DFT results

Calculations on B on Ta's site in amorphous Ru37Ta37N26 (mean over sites) with r²SCAN (remark: not checked against measurements; a learned potential made the glass; some hops differ from the host atom's; only 1 site gave a value; sites were chosen for an easy hop of the host's atom) yield a binding energy with an adjacent tantalum vacancy, positive when binding is favorable of 0.62 eV and a ΔEa vs Ta self-diffusion, vacancy hop (barrier difference − binding) of -1.78 eV.

With RPBE on r2SCAN geometries, we obtain for amorphous Ru37Ta37N26 with one Ta atom replaced by Li (mean over sites) (remark: not checked against measurements; a learned potential made the glass; only 2 sites gave a value; sites were chosen for an easy hop of the host's atom) a binding energy with an adjacent tantalum vacancy, positive when binding is favorable of -0.18 eV.